the Ba-Au-Al-Sn compound BaAu₂AlSn (P4/nmm, no. 129) was studied in HSE, where its calculated energy gap equals 0.00 eV.

AlS (aluminum sulfide) (P3̄m1, no. 164) was studied in revPBE0, where its calculated energy gap equals 3.12 eV.

Within HSEsol, TaNb3O8F4 (Pmm2) is found to have a calculated energy gap of 3.40 eV.

Within HSE06+D3, AlSe₂ (aluminum selenide) (P1̄, no. 2) is found to have a calculated energy gap of 1.82 eV.

CoPd₅Si₃ (cobalt palladium silicide) (I4̄m2, no. 119) was studied in HISS, where its calculated energy gap equals 0.00 eV.

MgAuSb (magnesium gold antimonide) (F4̄3m, no. 216) ((001) in-plane biaxial strain of +2%, no out-of-plane cell relaxation) was studied in HSEsol, where its calculated energy gap equals 0.00 eV.

Ta3Mn7FeAl (P3m1) was studied in r²SCAN, where its calculated energy gap equals 0.00 eV.

Within HSE, Li₃NbO₄ (lithium niobium oxide) (C2/m, no. 12) is found to have a calculated energy gap of 3.81 eV.